* KInS2 (potassium indium sulfide) (I-42d), (110)-oriented surface, 5.1 Å slab: HSE06@PBE calculated smallest direct gap 3.805 eV
* In2GaAl3P6 (indium gallium aluminum phosphide) (Cm), neutral Al monovacancy (site 2 of 2), 36-atom host supercell, chemical potentials taken from the elemental phases: PBE formation energy 4.9 eV